First-principles data

At the Boltzmann equation in PET-MAD, on a structure that the potential relaxed and DFT didn't level, ZnAl3ON3 [P3m1] (temperature: 300, grain: 20) shows a share of the lattice thermal conductivity that is tunnelling between modes at 300 K by the Boltzmann equation in a learned potential of 0.00 %, a share of the heat-carrying phonons' scattering that is by four-phonon collisions at 300 K by the Boltzmann equation in a learned potential of 4.0 %, a free path beyond which half of the heat is carried at 300 K by the Boltzmann equation in a learned potential of 111.0 nm, a lattice thermal conductivity along a at 300 K by the Boltzmann equation in a learned potential of 81.27 W/(m K), a lattice thermal conductivity along b at 300 K by the Boltzmann equation in a learned potential of 81.27 W/(m K) and a lattice thermal conductivity along c at 300 K by the Boltzmann equation in a learned potential of 32.14 W/(m K).